Simulation summary

We ran r2SCAN molecular dynamics on the recoil ejection of TiO from the surface of O/TiN(100) at a coverage of 8.4 atoms/nm² on the initially bare surface (outward-normal kick to the whole TiO group incl. shared ligands, 5 Ti-N and 1 O-Ti bonds to the surface, Ti 1.80 Å below the highest atom, 0.71 nm² cell, 0 K, one trajectory, 13.85 eV recoil) and found that its perpendicular kinetic energy E⊥ of TiO at 83.65 fs is 2.79 eV, its perpendicular kinetic energy E⊥ of TiO at 104.53 fs is 1.91 eV, its perpendicular kinetic energy E⊥ of TiO at 124.18 fs is 1.39 eV, its perpendicular kinetic energy E⊥ of TiO at 152.25 fs is 0.95 eV and its perpendicular kinetic energy E⊥ of TiO at 183.1 fs is 0.80 eV.